First-principles data

We ran DFT-PBEsol on CaIr2In2 (I4/mmm) (relaxed from Fmmm) and found that its calculated bandgap energy is 0.0 eV.